According to r2SCAN+rVV10, K2ScSbTe3S (Pm) (remark: doubtful: it includes the strain energy of another functional's geometry) has an enthalpy of formation of -1.13 eV per atom.
According to HSE, monoclinic Cd$_{2}$ZnO$_{3}$ (Cc) (5 GPa) has a computed minimum direct energy gap of 1.284 eV.